DFT results

orthorhombic SiGe in Pmm2; SevenNet-l3i5 (machine-learned potential); Hill shear modulus: 38.95 GPa; Hill Young's modulus EH: 100.3 GPa; polycrystalline Poisson's ratio ν (Hill average): 0.288; Vickers hardness HV from an empirical formula: 5.881 GPa; isotropic aggregate VP: 5.858 km/s; S-wave velocity of the polycrystalline material: 3.199 km/s